First-principles data

According to r2SCAN ΔSCF on r2SCAN+rVV10 geometries, a surface Si atom (bonded to H and 3 Si; 1.5 Å below the adsorbate-free surface's top heavy atom) beside reacted trisilylamine (split into FH8NSi3 (with F from the slab, with no bond to the surface) and H (on Si)) on Si(100)-(2×1), with one F on each dimer atom (coverage 0.85 per nm²) (remark: its lab check passed, but had no case like this; other products may be lower) has a core-level Si 2p3/2 binding energy (from the vacuum level of the adsorbate-free surface, calibrated to one measured line) of 105.62 eV, a core-level Si 2p3/2 binding-energy shift (relative to the substrate's own line) of 0.07 eV, an initial-state part of the Si 2p3/2 shift (relative to the substrate's own line) of -0.18 eV and a final-state (screening) part of the Si 2p3/2 shift (relative to the substrate's own line) of 0.25 eV.